First-principles data

GaCoFeTi(110) slab in F-43m, 6.1 Å thick by r2SCAN (remark: doubtful) → workfunction 4.58 eV